Simulation summary

- Bi₂In₂Te₅ in P3̄m1, #164: vdW-DF-cx energy per unit area required to peel a layer from the bulk 26.2 meV/Å², isolated-layer ionization energy IE (work function if metallic) 4.975 eV, net magnetic moment per unit area of a freestanding monolayer 0 μB per nm², computed band gap shift of the free-standing single layer relative to the bulk 0.00 eV, vacuum level offset ΔE_vac between the two sides of an isolated layer 0.00 eV
- RuTeSe in P2₁3, #198: HSEsol heat of formation -0.65 eV per atom